Q: What does HSE give for Pb2In2O5 (Immm)?
A: The computed electronic band gap is 1.8 eV.

Q: What does rVV10 give for C4Cl3CoO4Sn (R3, rhombohedral)?
A: The E_f is -0.9 eV/atom.

Q: What does GGA-PBEsol give for CdZn7Se8 (P3m1, trigonal)?
A: The computed direct band gap is 0.861 eV.

Q: What does rVV10 give for silver indium telluride (AgInTe2) (Pca21, orthorhombic) (remark: doubtful: it includes the strain energy of another functional's geometry)?
A: The total-energy difference E − E(ordered Pna21) is 48.13 meV atom⁻¹.

Q: What does GGA-PBEsol give for Pb3SnSeTe2S (C2)?
A: The volume per atom is 30 Å³ per atom.

Q: What does LDA give for TaNb3Fe8 (R3m, rhombohedral) (ferromagnetic order) (remark: doubtful: it includes the strain energy of another functional's geometry)?
A: The E_f is -0.1 eV/atom.

Task: estimate the vdW-DF2 result for MoIr2Co (Amm2, orthorhombic) (remark: doubtful: it includes the strain energy of another functional's geometry).
Answer: E_f -0.1 eV/atom

Task: estimate the GGA-PBEsol result for PtAu5 (P-62m) (-1% uniaxial strain along [1-100]) (remark: doubtful).
Answer: energy relative to the unstrained structure 0.897 meV atom⁻¹

Q: What does MACE-MPA-0 (machine-learned potential) give for TiSn2O6 (P-31m, trigonal)?
A: The second-order elastic constant C44 is 116.9 GPa, the Poisson's ratio (Voigt–Reuss–Hill average) is 0.271, the vL (polycrystal) is 6.980 km s⁻¹, the transverse acoustic velocity vT in polycrystalline form is 3.914 km s⁻¹ and the elastic Debye temperature θD is 571.9 K.

Task: estimate the rSCAN result for BeZnSe2 (Pmc21, orthorhombic).
Answer: computed electronic band gap 2.9 eV

Task: estimate the GGA-PBEsol result for Bi2Si3O9 (P63/m, hexagonal) (-1.2% axial strain in the [1-100] direction).
Answer: volume per atom 14 Å³ per atom

Q: What does HSE give for wurtzite-derived Zn2PN3 (+2.4% axial strain in the [100] direction)?
A: The computed direct band gap is 4.943 eV, the energy relative to the unstrained structure is 5.352 meV atom⁻¹ and the uniaxial stress (tension positive) is 6.743 GPa.

Q: What does SCAN+rVV10 give for GaAlSe2 (I4/mcm, tetragonal) ((001) plane strained biaxially by +0.5%)?
A: The computed electronic band gap is 0.3 eV.

Task: estimate the LDA result for FeAu8 (I4/mmm).
Answer: DOS near EF (about ±0.2 eV) 0.764 states/eV per atom, spin polarisation near the Fermi level -64.41 % and max. atomic spin moment ms 2.933 μB

Q: What does HSE give for Tl2Cu2ZrSe4 (C2/m, monoclinic) (+1% (001) biaxial strain, out-of-plane dimension fixed)?
A: The nearest-neighbor distance averaged over all atoms is 2.658 Å, the shortest bond length from Se to its first coordination sphere is 2.449 Å and the largest Se–ligand distance in the first coordination shell is 2.727 Å.

Task: estimate the HSE result for aluminum telluride (Al2Te3) (I41md, tetragonal).
Answer: strong-absorption onset (α = 10 μm⁻¹) 3.347 eV, spectral reflectance at 589 nm 23.17 %, n at 589 nm 2.856, k at 589 nm 0.000, n at 193 nm 1.718 and k at 193 nm 2.407